Simulation summary

HgInPSe (R3m), (11-20) surface, 10.5 Å film | BEEF-vdW (remark: doubtful: it includes the strain energy of another functional's geometry) | γ_surf 0.38 J/m²
Rh4NiIn5 (P4/mmm), (110) surface, 4.4 Å film | DFT (r2SCAN) | γ_surf 1.30 J/m²
Mg₂Sc₂Co (101) surface (I4/mmm), t_film = 12.3 Å | PET-OMat-S (machine-learned potential) | γ_surf 1.06 J/m²
Ti₃GaAl₂ (100) surface (C2/m), t_film = 16.9 Å | SevenNet-0 (machine-learned potential) | γ_surf 1.85 J/m²
CdZn₃S₂Te₂ (112̄0) surface (P3m1), t_film = 6.2 Å | DFT (LDA) (remark: doubtful: it includes the strain energy of another functional's geometry) | γ_surf 0.49 J/m²
Cd₂Zn₃S₅ (010) surface (Cm), t_film = 3.9 Å | hybrid DFT (HSE06) | γ_surf 0.33 J/m²
Sc₂NiAs (010) surface (Amm2), t_film = 3.7 Å | DFT (PBEsol) | γ_surf 1.63 J/m²
MoNi₂Si₂ (100) surface (P4/mbm), t_film = 10.1 Å | DFT (LDA) (remark: doubtful: it includes the strain energy of another functional's geometry) | γ_surf 2.70 J/m²